Simulation summary

DFT-r2SCAN run on HfNiP (hafnium nickel phosphide) (P63/mmc, no. 194) finished: magnetic moment per atom = 0.00 μ_B/atom
DFT-HSE06 run on ScTaO4 (scandium tantalum oxide) (F-43m, no. 216) finished: magnetic moment per atom = 0.00 μ_B/atom
DFT-r2SCAN run on Rb2NaScF6 (rubidium sodium scandium fluoride) (Fm-3m, no. 225) finished: magnetic moment per atom = 0.00 μ_B/atom
r2SCAN+rVV10 run on PtTaTe5 (Cmcm) finished: magnetic moment per atom = 0.00 μ_B/atom
DFT-r2SCAN run on intermetallic LaPtSn (P63mc, no. 186) finished: magnetic moment per atom = 0.00 μ_B/atom
DFT-PBE run on BeB2O4 (Pmn21) finished: magnetic moment per atom = 0.00 μ_B/atom
DFT-r2SCAN run on BaLaGaHfO6 (I-4, no. 82) finished: magnetic moment per atom = 0.00 μ_B/atom
r2SCAN+rVV10 run on K2Cr(BO3)2 (R-3m) (remark: the magnetic order is undecided) finished: magnetic moment per atom = 0.18 μ_B/atom
DFT-PBE run on pyrite-type MgSe2 (Pa-3) finished: magnetic moment per atom = 0.00 μ_B/atom
DFT-PBE run on intermetallic Cs2SrCaBi2 (Pccm, no. 49) finished: magnetic moment per atom = 0.00 μ_B/atom
DFT-r2SCAN run on RbPtF3 (Pm-3m) finished: magnetic moment per atom = 0.00 μ_B/atom
DFT-r2SCAN run on intermetallic Y4PtGa12 (Im-3m, no. 229) finished: magnetic moment per atom = 0.00 μ_B/atom
DFT-r2SCAN run on LuZrNi2H6 (lutetium zirconium nickel hydride) (Amm2, no. 38) finished: magnetic moment per atom = 0.00 μ_B/atom
DFT-r2SCAN run on AgMnSnS4 (silver manganese tin sulfide) (Imma, no. 74) finished: magnetic moment per atom = 0.00 μ_B/atom
DFT-PBE run on Pr3BiTe3 (R3c) (remark: 4f moments left out) finished: magnetic moment per atom = 0.00 μ_B/atom
r2SCAN+rVV10 run on LiTaO2F2 (P4/nmm, no. 129) finished: magnetic moment per atom = 0.00 μ_B/atom
optB86b-vdW run on BiBO3 (R3m, no. 160) finished: magnetic moment per atom = 0.00 μ_B/atom
DFT-r2SCAN run on NaGaTi2O6 (sodium gallium titanium oxide) (Amm2, no. 38) finished: magnetic moment per atom = 0.00 μ_B/atom
DFT-r2SCAN run on SrPd3O4 (strontium palladium oxide) (Pm-3n, no. 223) finished: magnetic moment per atom = 0.00 μ_B/atom
r2SCAN+rVV10 run on BaPd3O6 (barium palladium oxide) (C2/m, no. 12) finished: magnetic moment per atom = 0.00 μ_B/atom
DFT-PBEsol run on Rb8Pd3Sb8 (rubidium palladium antimonide) (C2/m, no. 12) finished: magnetic moment per atom = 0.00 μ_B/atom
DFT-PBEsol run on Sc4CoC2O (P63/mmc, no. 194) (remark: the magnetic order is undecided) finished: magnetic moment per atom = 0.00 μ_B/atom
DFT-r2SCAN run on ThIrGe (thorium iridium germanide) (Amm2, no. 38) finished: magnetic moment per atom = 0.00 μ_B/atom
r2SCAN0 run on Cs3Sr2Br2Cl5 (I4/mmm, no. 139) finished: magnetic moment per atom = 0.00 μ_B/atom
DFT-PBEsol run on BaAgP (P63/mmc) finished: magnetic moment per atom = 0.00 μ_B/atom
r2SCAN+rVV10 run on Ag2ReI6 (silver rhenium iodide) (P-62m, no. 189) finished: magnetic moment per atom = 0.00 μ_B/atom
DFT-r2SCAN run on EuCdSi (europium cadmium silicide) (P63mc, no. 186) finished: magnetic moment per atom = 2.33 μ_B/atom
DFT-r2SCAN run on intermetallic MgNiPdIn (F-43m, no. 216) finished: magnetic moment per atom = 0.00 μ_B/atom
DFT-r2SCAN run on intermetallic MgPdAl (Pnma, no. 62) finished: magnetic moment per atom = 0.00 μ_B/atom
DFT-PBE run on Hf2SbS5Br (P21/m) finished: magnetic moment per atom = 0.00 μ_B/atom
r2SCAN+U run on Li5Ni13O18 (lithium nickel oxide) (C2/m, no. 12) finished: magnetic moment per atom = 0.08 μ_B/atom
DFT-PBE run on Sc3Ti2AlGe2 (scandium titanium aluminum germanide) (Cmcm, no. 63) finished: magnetic moment per atom = 0.14 μ_B/atom